{"compound": "copper dialuminide (CuAl2)", "space_group": "I4/mcm", "system": "C trapped at a vacancy of Al", "method": "r2SCAN", "remark": "not checked against measurements", "log₁₀ cv for 50% C trapping at 100 °C (cv in vacancies per host atom)": -4.1, "log₁₀ cv for 50% C trapping at 400 °C (cv in vacancies per host atom)": -2.7, "log₁₀ cv for 50% C trapping at 800 °C (cv in vacancies per host atom)": -2.0}